{"formula": "a-SiO2 slab with 4.1 surface OH per nm²", "case": "reaction O-H* + Ru(acac)3 → O-Ru(acac)2* + Hacac (Ru(acac)3 = tris(acetylacetonato)ruthenium) at a full inhibitor layer of bis(dimethylamino)dimethylsilane (bound by SiMe2(NMe2)2 + H* → SiC4H12N* + C2H7N; 2.1 per nm²), A = 1.45 nm² per cell", "xc": "r2SCAN+rVV10", "remark": "one patch of a glass that a learned potential made; the slab has a lower form", "d_short(H-O) of the reacting pairs at the TS [Å]": 1.17, "d_long(H-O) of the reacting pairs at the TS [Å]": 1.22, "shortest reacting Ru–O distance at the TS (of 3) [Å]": 2.05, "d(Ru–O)_TS, longest of 3 reacting pairs [Å]": 3.31}
{"formula": "amorphous Si3N4 surface with 4.3 NH2 nm⁻² and 4.3 NH nm⁻²", "case": "reaction [C5H8O2]H* + RuO4 → [C5H8O2]ORuO2(OH)* at a full inhibitor layer of pivalic acid (bound by tBuCOOH + NH2* → C5H9O2* + NH3; 3.4 per nm²), A = 1.16 nm² per cell", "xc": "r2SCAN+rVV10", "remark": "an unconfirmed saddle; one patch of a glass that a learned potential made; the slab has a lower form", "reacting H-O distance at the transition state [Å]": 1.11, "reacting C-O distance at the transition state [Å]": 2.26, "reacting C-H distance at the transition state [Å]": 1.50}
{"formula": "a-HfO2 slab with 6.7 surface OH per nm²", "case": "reaction O-H* + Hf(MeCp)2Me(OMe) → O-Hf(MeCp)2Me* + MeOH (Hf(MeCp)2Me(OMe) = methoxo(methyl)bis(methylcyclopentadienyl)hafnium) at a full inhibitor layer of (dimethylamino)trimethylsilane (bound by SiMe3(NMe2) + H* → SiC3H9* + C2H7N; 2.5 per nm²), A = 1.19 nm² per cell", "xc": "r2SCAN+rVV10", "remark": "a surface atom is drawn up, over an unknown barrier; an unconfirmed saddle; one patch of a glass that a learned potential made", "d_short(H-O) of the reacting pairs at the TS [Å]": 1.14, "d_long(H-O) of the reacting pairs at the TS [Å]": 1.26, "d_short(Hf-O) of the reacting pairs at the TS [Å]": 2.22, "d_long(Hf-O) of the reacting pairs at the TS [Å]": 2.27}